Calculated properties

Calculations on a M'-type TmTaO4(010) slab with learned potential, on a structure that it relaxed and DFT didn't yield an OH adsorption energy from a machine learning potential (structure relaxed with that potential, not DFT) of 2.1 eV.